- Si(111), with one F on each top Si atom, Cl atom (bonded to Si of the surface) of reacted HfCl4 (split into Cl3FHf (with F from the slab, on F) and Cl (on Si)), coverage 0.87 per nm²: HSE06 ΔSCF on r2SCAN+rVV10 geometries (remark: not checked against measurements; an idealized termination; other products may be lower) Cl 2p3/2 core-electron binding energy shift (ΔCEBE) relative to Cl bound to Hf in an isolated HfCl4 molecule -0.76 eV